First-principles data

crystal & space group & case & method & remark & result \\
\hline
SnPt$_2$S$_3$Se$_3$ & P3m1, trigonal & -0.8% biaxial strain in the (0001) plane & r2SCAN+D3(BJ)-ATM & - & atomic volume 22 A^3/atom \\
KCd$_2$Hg$_2$As$_3$ & R-3m, rhombohedral & - & SCAN+rVV10 & - & density of states N(E) averaged over approximately E$_F$ ± 0.2 eV 0.051 states/eV per atom \\
In$_2$B$_2$As$_3$Sb & Fmm2, orthorhombic & - & LDA & - & density of states N(E) averaged over approximately E$_F$ ± 0.2 eV 0.056 states/eV per atom \\
WSn$_2$S$_4$Se$_2$ & P-1, triclinic & P-1 order & r2SCAN+rVV10 & - & density of states N(E) averaged over approximately E$_F$ ± 0.4 eV 0.176 states/eV per atom; ΔE relative to the C2/m configuration -70.33 meV atom⁻¹ \\
Cs2AgBiBr6 & Fm-3m & +3% biaxial strain in the (111) plane, other dimensions held & PBEsol & - & strain energy 10.04 meV atom⁻¹; average in-plane stress (σ$_{xx}$ + σ$_{yy}$)/2 (tensile > 0) 1.458 GPa \\
SnCu3O4 & Pc & - & HSE06 & - & largest atomic spin magnetic moment 0.580 μ_B \\
ordered Ca$_2$NBr$_{0.5}$I$_{0.5}$ & R-3m, rhombohedral & - & r2SCAN & - & m$_h$* (harmonic average over directions) 0.854 m_0; Hill-averaged shear modulus G$_H$ 38.38 GPa; aggregate Young's modulus Y (VRH) 94.34 GPa; C$_{11}$ 124.3 GPa; C$_{12}$ 36.59 GPa \\
LuNbSe$_4$ & C2/c, monoclinic & +0.5% biaxial strain in the (001) plane & MGGAC & - & calculated band gap 0.3 eV \\
CdSnHg$_4$Zn$_2$Te$_8$ & Cm, monoclinic & - & PET-OMat-S (machine-learned potential) & - & formation energy per atom -0.2 eV atom⁻¹ \\
C$_2$P$_2$O$_6$S$_2$ & C2/c, monoclinic & at 6 GPa & LDA & doubtful & m$_e$* 1.05 m_0 \\
Bi2CuAgO4 & P-6m2 & - & EV93 & - & m$_h$* (harmonic average over directions) 1.809 m_0 \\
ordered Zr$_{0.5}$Ti$_{0.5}$FeIrSi & P-4m2, tetragonal & - & r2SCAN & - & density of states N(E) averaged over approximately E$_F$ ± 0.2 eV 0.479 states/eV per atom \\
CeIrAl$_4$Ga$_2$ & P4/mmm, tetragonal & +6.75% shear strain between [110] and [001] & optB88-vdW & - & density of states N(E) averaged over approximately E$_F$ ± 0.2 eV 1.033 states/eV per atom \\
Co$_2$SbPO$_6$ & Cmcm, orthorhombic & - & HSE06 & not the ground state & calculated band gap 4.2 eV \\
Pd$_3$Co$_2$In$_2$ & C2/m, monoclinic & +3% biaxial strain in the (100) plane, other dimensions held & PBEsol & - & calculated band gap 0.0 eV \\
Pb$_2$GeO$_4$ & I4/mmm, tetragonal & - & r2SCAN & - & lattice constant a 3.859 Å; c 12.82 Å; mass density 9.585 g/cm^3; mean distance to the closest neighbouring atom 2.119 Å \\
CuInSeS & P-4, tetragonal & - & r2SCAN & - & formation energy per atom -0.6 eV atom⁻¹ \\
MgSnO$_3$ & R32, rhombohedral & - & SevenNet-l3i5 (machine-learned potential) & - & atomic volume 12 A^3/atom \\
SrCuBi & P-6m2, hexagonal & - & HSE06 & - & atomic volume 28 A^3/atom \\
ordered Mg$_{0.25}$Zn$_{0.75}$S$_{0.25}$Se$_{0.75}$ & P3m1, trigonal & - & SG4 & - & Hill-averaged shear modulus G$_H$ 22.30 GPa; aggregate Young's modulus Y (VRH) 59.82 GPa; C$_{11}$ 95.45 GPa; C$_{12}$ 49.02 GPa; C$_{13}$ 40.29 GPa \\
ZrVS3Se & Pm & -1.5% uniaxial strain along [010] & HSE06 & - & largest atomic spin magnetic moment 1.159 μ_B \\
Fe$_5$Ga & C2/m, monoclinic & no spin & HSEsol & - & density of states N(E) averaged over approximately E$_F$ ± 0.2 eV 0.683 states/eV per atom \\
Pd2ZrPb3 & Fmm2 & - & r2SCAN & - & calculated band gap 0.0 eV \\
C4H3N3 & Pc & - & rVV10 & doubtful & m$_e$* 3.19 m_0 \\